{"compound": "LaNi2 intermetallic", "space_group": "P6/mmm", "method": "r2SCAN", "log moment slope with log volume": 1.64, "hydrostatic bulk modulus [GPa]": 89.7}
{"compound": "C28H40NiO2P2", "space_group": "P-1", "method": "r²SCAN+rVV10", "shear modulus [GPa]": 4.7, "Young's modulus [GPa]": 12.1, "Poisson ratio": 0.29, "density [g/cm³]": 1.33, "hydrostatic bulk modulus [GPa]": 9.3, "universal anisotropy index": 3.2}